1. Ta2V3C4 (space group C2/m): r2SCAN meta-GGA (remark: metallic, and in good metals electrons carry most of the heat) Pugh ratio (K/G) 1.60, speed of sound (longitudinal) 7.06 km s⁻¹, transverse speed of sound 4.13 km s⁻¹, average sound speed v_avg 4.58 km s⁻¹, Debye temperature 619 K, κ_L,min 1.8 W/(m K)